Compound & System & Theory & Remark & Result \\
\hline
zeta-niobium pentoxide & substitutional K impurity at the Nb site (K_Nb) & DFT-r2SCAN & - & m_loc(K), q = +4, PAW-sphere projection 0.00 μB; m_loc(K), q = +3, PAW-sphere projection 0.00 μB; m_loc(K), q = -1, PAW-sphere projection 0.00 μB \\
reaction Co(CO)(NO)* → Co(NO)* + CO* on the Al/Co termination of CoAl(110) precovered by O at 11.0 per nm² & periodic surface cell of 0.91 square nanometres & rev-vdW-DF2 & this method missed its lab check on clean surfaces' barriers; the surface itself rearranges; the program warned about an electronic state & activation energy from the adsorbed reactant 0.52 eV \\